Calculated properties

chalcopyrite MgSiP2 (I-42d), carriers: electrons; HSE06 with spin-orbit coupling where it matters, over all directions; conduction-band effective mass 0.36 mₑ